First-principles data

crystal, symmetry, system, theory, remark, result
Cu, Fm-3m, Fe on Cu's site at the extrinsic stacking fault on (111), r2SCAN, not checked against measurements; an electronic state is unsure, segregation energy at the site closest to the fault plane (negative = bound) -0.008 eV
amorphous indium gallium zinc oxide with an atomic ratio of In:Ga:Zn = 2:2:1, -, "O atom (bonded to 1 In, 1 Ga and 1 Zn; 3.04 Å from the defect) at interstitial H (charge +1; as a hydroxyl; nearest metals Zn at 2.4 Å, In at 2.6 Å, In at 2.7 Å, Zn at 2.8 Å and Ga at 2.9 Å)", r2SCAN, "not checked against measurements; a learned potential made the glass; without the cell's charged background, about 0.2 eV higher per unit of positive charge; with the core hole its sign may differ", initial-state O 1s core-level binding energy shift relative to the O average in the defect-free film -0.15 eV; initial-state O 1s core-level binding energy shift relative to the same atom in the defect-free structure 0.10 eV
tantalum metal, Im-3m, "in tension along [111], other stresses relaxed", RPBE, past the first instability in r2SCAN, true stress at 22.5% tensile strain 21.9 GPa; true stress at 25% tensile strain 23.5 GPa; true stress at 27.5% tensile strain 24.8 GPa; true stress at 30% tensile strain 26.0 GPa; true stress at 32.5% tensile strain 26.6 GPa; true stress at 35% tensile strain 26.9 GPa
aluminium, Fm-3m, "O_i–O_i defect pair, 108-site supercell", r2SCAN, "not checked against measurements; only an order of magnitude, with no vibrational entropy", log10 of the equilibrium association constant K = [XY]/([X][Y]) in dilute solution at 100 °C (pair and free-solute concentrations per host atom) 4.8; log10 of the equilibrium association constant K = [XY]/([X][Y]) in dilute solution at 400 °C (pair and free-solute concentrations per host atom) 2.9
surface step CH3CH2C(O)CCHC* + O* → CH3CHC(O)CCHC* + OH* on the (110) face of molybdenum, -, -, rev-vdW-DF2, this method missed its lab check, reaction barrier referenced to the separately adsorbed reactants 1.32 eV
Ca-Si co-doped wurtzite GaN with 16.7% Ca and 16.7% Si on the cation sites, -, "stress-free, one quasi-random Ga32Ca8Si8N48 cell", HSE06, not checked against measurements, static dielectric constant perpendicular to c at fixed strain 10.40; ε33^S (static) 12.05
"two H at a single O vacancy site in amorphous In Ga Zn oxide with In, Ga and Zn in the atomic ratio 1:3:6", -, "8 sampled sites that can trap electrons, Fermi level at the conduction band minimum", HSE06, a learned potential made the glass; not checked against measurements, share of sites most stable in charge state +2 88 %; share of sites most stable in charge state 0 12 %
H_i in a-In-Ga-Zn-O (In:Ga:Zn = 5:1:3), -, 168-atom sample no. 3, r2SCAN, "a learned potential made the glass; the activation energy is too high, to judge by measurements", "long-range diffusion barrier relative to the most stable site, q = +1 1.34 eV"
"indium gallium oxide (amorphous, 1 In per 5 Ga)", -, "O atom (neighbours Ga at 1.81 Å (which has 3 O), Ga at 1.89 Å (4 O), In at 2.12 Å (6 O); 3.2 Å from the defect) at an O vacancy (charge +1; the missing O was bonded to 3 Ga; nearest metals Ga at 1.8 Å, Ga at 2.2 Å, Ga at 2.4 Å, Ga at 3.4 Å and Ga at 3.5 Å)", r2SCAN, a learned potential made the glass; this form is never the stable one in HSE06, s-orbital spin population in the atom's PAW sphere 0.006 electrons; spin-up minus spin-down p occupancy of the atom's PAW sphere 0.076 electrons
gas-phase reaction Al(CH3CH(CH2)CH3)2Cl → Al(CH3CH(CH2)CH3)2 + Cl, -, -, a collision-limit estimate on ωB97M(2)//PBE0-D3(BJ) with Lindemann falloff, not checked against measurements, "log₁₀ kub (s⁻¹), upper bound at T = 300 °C and p(N2) = 100 Pa -30.2"
4H-carborundum, -, "interstitial oxygen atom adjacent to a silicon vacancy (O_i–V_Si), 4H polytype, charge -1, spin 1/2, on the hexagonal site of Si, about Cs symmetry, nucleus: O with 2 C at 1.51 Å, part of the defect, 2.38 Å from the atom with the most spin", HSE06, -, smallest-magnitude principal value of the ¹⁷O hyperfine tensor -87.8 MHz; intermediate-magnitude principal value of the ¹⁷O hyperfine tensor -89.8 MHz; largest-magnitude principal value of the ¹⁷O hyperfine tensor -107 MHz; core contribution to the ¹⁷O Fermi contact term 3.37 MHz
interstitial N2 in amorphous Ga-Zn-O (Ga:Zn = 2:1), -, "at a site beside a void where it rests at charge 0 as an N2 molecule, with N bonded to no metal, and N bonded to Zn at 2.50 Å, Fermi level at the conduction band minimum, against N2 gas", DD-PBE0, a learned potential made the glass; not checked against measurements; without dispersion; one site in one model, E^f (q = 0) 1.04 eV
the reaction C2H2* → CHC* + H* on Hf/N-terminated HfN(100), -, -, harmonic transition-state theory on RPBE//rev-vdW-DF2, -, log10 of the reactive sticking probability at 300 °C -0.1
amorphous indium gallium zinc oxide with an atomic ratio of In:Ga:Zn = 3:1:2, -, "O atom (bonded to 2 In and 2 Zn; 2.55 Å from the defect) at an O vacancy holding one H (charge -1; as H on metal; the missing O was bonded to 3 In and 1 Zn; nearest metals Zn at 1.7 Å, In at 2.1 Å, In at 2.4 Å, In at 2.5 Å and In at 3.5 Å)", HSE06 on r2SCAN geometries, "such values missed their lab check; a learned potential made the glass; it may ionize in a larger cell; metals trap two of the electrons, and in HSE06 such forms are almost never as stable as charge +1", oxygen-17 quadrupolar coupling C_Q 3.69 MHz
zinc-blende GaAs, F-43m, "interstitial Zn, charge +2, no free-carrier scattering, 1e20 defects/cm³", r2SCAN + T-matrix and Boltzmann transport, this method missed its lab check on dopants that give free carriers; the defect's scattering is probably a little low, average phonon-defect scattering rate at 0.5 THz due to force-constant changes only 0.012 ns⁻¹; average phonon-defect scattering rate at 1 THz due to force-constant changes only 0.28 ns⁻¹; average phonon-defect scattering rate at 1.5 THz due to force-constant changes only 4.3 ns⁻¹; average phonon-defect scattering rate at 2 THz due to force-constant changes only 61 ns⁻¹; average phonon-defect scattering rate at 3 THz due to force-constant changes only 30 ns⁻¹; average phonon-defect scattering rate at 4 THz due to force-constant changes only 86 ns⁻¹
amorphous SiO2 with 1.4 free OH per nm², -, "one impact of a neutral 5 eV H atom, incident along the normal, on a line that passes 0.34 Å from O 0.6 Å below the top and 1.46 Å from Si 1.2 Å below the top, slab at 0 K, depths below the host's highest atom, negative above it", r2SCAN molecular dynamics, "one trajectory, not a mean; a learned potential made the glass", depth coordinate of the projectile at time 12.4 fs -0.18 Å; depth coordinate of the projectile at time 14.7 fs -0.38 Å; depth coordinate of the projectile at time 17 fs -0.57 Å; depth coordinate of the projectile at time 19.3 fs -0.77 Å